First-principles data

Crystal	Case	Theory	Remark	Result
adlayer of TaCp on Si-terminated TaSi2(10-12)	surface cell area 1.53 nm²	RPBE//rev-vdW-DF2	not checked against measurements; the surface itself rearranges; a forced packing, past saturation	integral formation energy per adsorbate at 4.6 nm⁻², Ta(s)/CH4(g)/H2(g) references 6.74 eV; integral formation energy per adsorbate at 5.2 nm⁻², Ta(s)/CH4(g)/H2(g) references 7.53 eV
OH adlayer on the Mo/Si-terminated (110) surface of tetragonal MoSi2	surface cell area 1.25 nm²	optB88-vdW//rev-vdW-DF2	not checked against measurements; at best metastable in rev-vdW-DF2; lies above a mixture of thinner and denser layers in rev-vdW-DF2	E_f per adsorbate at 12.0 nm⁻² (average, referenced to H2O(g) and H2(g)) -0.73 eV
NbSi2(10-12)-Si surface carrying an atomic O adlayer	surface cell area 1.53 nm²	optB88-vdW//rev-vdW-DF2	not checked against measurements; the surface itself rearranges; at best metastable in rev-vdW-DF2; may be far too high, as forms that rebuild the surface were set aside	E_f per adsorbate at 21.5 nm⁻² (average, referenced to O2(g)) -3.67 eV
adlayer of atomic Mo on Mo(111)	surface cell area 1.2 nm²	rev-vdW-DF2	not checked against measurements; a forced packing, past saturation	mean formation energy per adsorbate at 18.3 per nm², against Mo(s) 0.25 eV
adlayer of acac on Sc/Si-terminated ScSi(010) (axes c < a < b)	1.6 nm² cell, acac: acetylacetonate	rev-vdW-DF2	not checked against measurements; the program warned about an electronic state	integral formation energy per adsorbate at 3.8 nm⁻² coverage, vs. CH4(g), H2O(g) and H2(g) 2.59 eV
an adlayer of Cp on Co(0001)	1.33 nm² cell	r2SCAN+rVV10//rev-vdW-DF2	not checked against measurements; its magnetic state may differ from rev-vdW-DF2's	E_f per adsorbate at 1.5 nm⁻² (average, referenced to CH4(g) and H2(g)) 5.00 eV; E_f per adsorbate at 2.3 nm⁻² (average, referenced to CH4(g) and H2(g)) 5.11 eV; E_f per adsorbate at 3.0 nm⁻² (average, referenced to CH4(g) and H2(g)) 5.26 eV
adlayer of dmap on Al-terminated θ-CuAl2(001)	1.83 nm² cell, dmap: 1-dimethylamino-2-propoxide	rev-vdW-DF2	not checked against measurements; lies above a mixture of thinner and denser layers in rev-vdW-DF2	ΔEf per adsorbate at θ = 3.3 nm⁻² (ref. CH4(g), H2O(g), NH3(g), H2(g)) 2.89 eV
F-adatom-covered C49-TiSi2(021) (Si-terminated, axes a < c < b)	surface cell area 1.36 nm²	r2SCAN+rVV10//rev-vdW-DF2	not checked against measurements; the surface itself rearranges; may be far too high, as forms that rebuild the surface were set aside	E_f per adsorbate at 13.3 nm⁻² (average, referenced to F2(g)) -4.21 eV; E_f per adsorbate at 18.4 nm⁻² (average, referenced to F2(g)) -4.16 eV
an adlayer of Me-amd on Si-terminated CoSi2(111)	1.12 nm² cell, Me-amd: N,N'-dimethylacetamidinate	rev-vdW-DF2	not checked against measurements; the surface itself rearranges; a forced packing, past saturation; the thin slab's top layer has slid	integral formation energy per adsorbate at 4.5 nm⁻² coverage, vs. CH4(g), NH3(g) and H2(g) 4.24 eV; integral formation energy per adsorbate at 5.4 nm⁻² coverage, vs. CH4(g), NH3(g) and H2(g) 4.81 eV
Ru(10-11) slab with an Al(CH3) adsorbate layer	surface cell area 0.93 nm²	optB88-vdW//rev-vdW-DF2	not checked against measurements	integral formation energy per adsorbate at 1.1 nm⁻², Al(s)/CH4(g)/H2(g) references -1.58 eV; integral formation energy per adsorbate at 2.2 nm⁻², Al(s)/CH4(g)/H2(g) references -1.60 eV; integral formation energy per adsorbate at 5.4 nm⁻², Al(s)/CH4(g)/H2(g) references -1.60 eV; integral formation energy per adsorbate at 6.5 nm⁻², Al(s)/CH4(g)/H2(g) references -1.57 eV; integral formation energy per adsorbate at 7.6 nm⁻², Al(s)/CH4(g)/H2(g) references -1.50 eV; integral formation energy per adsorbate at 8.6 nm⁻², Al(s)/CH4(g)/H2(g) references -1.43 eV
adlayer of NiCp on Ni/Si-terminated NiSi(111)	surface cell area 1.54 nm²	r2SCAN+rVV10//rev-vdW-DF2	not checked against measurements; at best metastable in rev-vdW-DF2; a forced packing, past saturation; lies above a mixture of thinner and denser layers in rev-vdW-DF2	integral formation energy per adsorbate at 4.5 nm⁻², Ni(s)/CH4(g)/H2(g) references 5.77 eV
adlayer of CH on the Al termination of Al3Ta(110)	surface cell area 1.4 nm²	optB88-vdW//rev-vdW-DF2	not checked against measurements	E_f per adsorbate at 0.7 nm⁻² (average, referenced to CH4(g) and H2(g)) 1.36 eV; E_f per adsorbate at 2.2 nm⁻² (average, referenced to CH4(g) and H2(g)) 1.31 eV; E_f per adsorbate at 4.3 nm⁻² (average, referenced to CH4(g) and H2(g)) 1.43 eV; E_f per adsorbate at 6.5 nm⁻² (average, referenced to CH4(g) and H2(g)) 1.52 eV
Ir(211) slab with a CHC adsorbate layer	surface cell area 1.09 nm²	rev-vdW-DF2	at best metastable in rev-vdW-DF2	E_f per adsorbate at 10.1 nm⁻² (average, referenced to CH4(g) and H2(g)) 2.91 eV
an adlayer of atomic Al on Rh(211)	1.07 nm² cell	r2SCAN+rVV10//rev-vdW-DF2	not checked against measurements; lies above a mixture of thinner and denser layers in rev-vdW-DF2; the slab's lower magnetic state isn't used	mean formation energy per adsorbate at 9.4 per nm², against Al(s) -1.84 eV; mean formation energy per adsorbate at 12.2 per nm², against Al(s) -1.61 eV; mean formation energy per adsorbate at 13.1 per nm², against Al(s) -1.51 eV
N,N'-dimethylacetamidinate on NiAl(110) with mixed Al–Ni termination	1.64 nm² cell, Me-amd: N,N'-dimethylacetamidinate	r2SCAN+rVV10//rev-vdW-DF2	not checked against measurements; a forced packing, past saturation	integral formation energy per adsorbate at 4.3 nm⁻² coverage, vs. CH4(g), NH3(g) and H2(g) 4.52 eV
surface-bound CHC on the Ni-terminated (100) plane of delta-phase Ni2Si (unit-cell axes b < a < c)	surface cell area 1.05 nm²	r2SCAN+rVV10//rev-vdW-DF2	not checked against measurements	E_f per adsorbate at 6.7 nm⁻² (average, referenced to CH4(g) and H2(g)) 3.72 eV; E_f per adsorbate at 7.6 nm⁻² (average, referenced to CH4(g) and H2(g)) 3.80 eV
layer of NH adsorbed on the silicon-terminated (021) face of ZrSi2 (indexed with c < a < b)	surface cell area 0.92 nm²	optB88-vdW//rev-vdW-DF2	not checked against measurements; the surface itself rearranges; may be far too high, as forms that rebuild the surface were set aside	E_f per adsorbate at 15.3 nm⁻² (average, referenced to NH3(g) and H2(g)) -0.46 eV; E_f per adsorbate at 16.4 nm⁻² (average, referenced to NH3(g) and H2(g)) -0.39 eV
adsorbed CHC on the Si/Ti-terminated (0001) surface of Ti5Si3	surface cell area 1.44 nm²	optB88-vdW//rev-vdW-DF2	not checked against measurements; its magnetic state may differ from rev-vdW-DF2's; the program warned about an electronic state	E_f per adsorbate at 0.7 nm⁻² (average, referenced to CH4(g) and H2(g)) 0.92 eV; E_f per adsorbate at 2.8 nm⁻² (average, referenced to CH4(g) and H2(g)) 1.48 eV; E_f per adsorbate at 3.5 nm⁻² (average, referenced to CH4(g) and H2(g)) 1.82 eV; E_f per adsorbate at 5.6 nm⁻² (average, referenced to CH4(g) and H2(g)) 2.38 eV; E_f per adsorbate at 6.9 nm⁻² (average, referenced to CH4(g) and H2(g)) 2.70 eV
adlayer of atomic N on Mo/N-terminated β-Mo2N(001)	surface cell area 1.08 nm²	r2SCAN+rVV10//rev-vdW-DF2	not checked against measurements; the surface itself rearranges	E_f per adsorbate at 9.3 nm⁻² (average, referenced to N2(g)) -1.09 eV
Cu(111) slab with a SiH3 adsorbate layer	surface cell area 0.9 nm²	RPBE//rev-vdW-DF2	at best metastable in rev-vdW-DF2	E_f per adsorbate at 8.9 nm⁻² (average, referenced to SiH4(g) and H2(g)) 0.71 eV
Ni(111) slab with a NH adsorbate layer	surface cell area 0.85 nm²	RPBE//rev-vdW-DF2	not checked against measurements; the surface itself rearranges	E_f per adsorbate at 11.8 nm⁻² (average, referenced to NH3(g) and H2(g)) 0.91 eV; E_f per adsorbate at 13.0 nm⁻² (average, referenced to NH3(g) and H2(g)) 1.11 eV; E_f per adsorbate at 14.2 nm⁻² (average, referenced to NH3(g) and H2(g)) 1.28 eV
MeCp/Pt(111) adlayer	surface cell area 1.29 nm²	rev-vdW-DF2	not checked against measurements	E_f per adsorbate at 0.8 nm⁻² (average, referenced to CH4(g) and H2(g)) 4.34 eV; E_f per adsorbate at 1.6 nm⁻² (average, referenced to CH4(g) and H2(g)) 4.49 eV; E_f per adsorbate at 2.3 nm⁻² (average, referenced to CH4(g) and H2(g)) 4.60 eV; E_f per adsorbate at 3.1 nm⁻² (average, referenced to CH4(g) and H2(g)) 4.99 eV
an adlayer of HCOO on W(110)	1.14 nm² cell	rev-vdW-DF2	lies above a mixture of thinner and denser layers in rev-vdW-DF2	integral formation energy per adsorbate at 2.6 nm⁻² coverage, vs. H2O(g), CH4(g) and H2(g) -0.21 eV; integral formation energy per adsorbate at 3.5 nm⁻² coverage, vs. H2O(g), CH4(g) and H2(g) -0.13 eV; integral formation energy per adsorbate at 5.3 nm⁻² coverage, vs. H2O(g), CH4(g) and H2(g) -0.19 eV
adlayer of NH on the Al termination of Al3Ti(110)	surface cell area 1.4 nm²	RPBE//rev-vdW-DF2	not checked against measurements	E_f per adsorbate at 0.7 nm⁻² (average, referenced to NH3(g) and H2(g)) -0.58 eV; E_f per adsorbate at 2.1 nm⁻² (average, referenced to NH3(g) and H2(g)) -0.62 eV; E_f per adsorbate at 4.3 nm⁻² (average, referenced to NH3(g) and H2(g)) -0.51 eV; E_f per adsorbate at 12.9 nm⁻² (average, referenced to NH3(g) and H2(g)) -0.30 eV
Si* on Si-terminated Mo5Si3(110)	surface cell area 1.01 nm²	r2SCAN+rVV10//rev-vdW-DF2	not checked against measurements; at best metastable in rev-vdW-DF2; lies above a mixture of thinner and denser layers in rev-vdW-DF2	E_f per adsorbate at 15.9 nm⁻² (average, referenced to SiH4(g) and H2(g)) -0.03 eV
Mo3Si(110)-Si surface carrying an atomic Br adlayer	surface cell area 1.35 nm²	RPBE//rev-vdW-DF2	not checked against measurements; the surface itself rearranges	E_f per adsorbate at 10.3 nm⁻² (average, referenced to Br2(g)) -0.67 eV